Simulation summary

half-Heusler IrSbTi in F-43m; r2SCAN, averaged at 300 K; direction-averaged hole mass 0.92 mₑ
LaSb3Th2 in P-3m1; DFT-r2SCAN; volumetric mass density 8.06 g/cc; energy relative to the most stable decomposition products 2 meV atom⁻¹; cohesive energy per atom 5.16 eV atom⁻¹; DOS at EF 0.57 per eV per atom
ordered CaHf0.5Ti0.5N2 in Pmm2; r2SCAN+rVV10; formation enthalpy -1.67 eV atom⁻¹
caesium tin chloride in R3m; r2SCAN+rVV10; formation enthalpy -1.70 eV atom⁻¹
Co3Ni17P6V3 in R3m; DFT-r2SCAN; charge-current spin polarization Pj (majority spin positive) 58 %; lowest intraband plasma frequency over all polarization directions 1.04 eV; largest plasma energy ħω_p along any direction 1.06 eV; electron mean free path–resistivity product λρ_0 50.3 10⁻¹⁶ Ω m²; ρλ along the best axis 48.5 10⁻¹⁶ Ω m²; resistivity–mean free path product along the least favorable axis 51.3 10⁻¹⁶ Ω m²
rhombohedral antimony(III) iodide in R-3; r2SCAN+D4; formation enthalpy -0.37 eV atom⁻¹; vs experimental value: formation enthalpy = -100.4 kJ/mol (hexagonal, 298 K)
K2NiSe2 in Immm; r2SCAN+rVV10; B0 36 GPa
Mg2O9Ta2Zn2 in P-3c1; DFT-HSE06; calculated min. direct gap 4.98 eV
LiRh4Y in F-43m; DFT-r2SCAN; V/N 16.5 Å^3/atom
CsTc2As2 in I4/mmm; DFT-r2SCAN (remark: the magnetic order is undecided); max. atomic moment 0.53 μB; spontaneous magnetization 0.11 T; Fermi-level spin polarization magnitude 3 %; min(E_non-FM) − EFM 0.0 meV per magnetic atom
gamma-LiFeO2 in I41/amd; PBEsol, harmonic; minimum PBEsol ω_opt at Γ (< 0 if imaginary) 72 1/cm; PBEsol maximum zone-center phonon frequency without the nonanalytic term 515 1/cm; PBEsol frequency of the softest cell-doubling mode (negative values denote imaginary modes) 80 1/cm; GGA-PBEsol frequency of the leading phonon instability (negative, 0 if absent) 0 1/cm; ω_max (PBEsol phonons) 558 1/cm; centroid of the PBEsol phonon density of states 329 1/cm
F3H2NZn2 in Cm; DFT-PBEsol; maximum thickness-shear mode (TSM) coupling k² 5.2 %; largest thin-film transverse piezoelectric coefficient e31,f 0.24 C/m²; maximum piezoelectric energy-harvesting FOM (e31,f)²/(ε_0ε_r) 1.3 GPa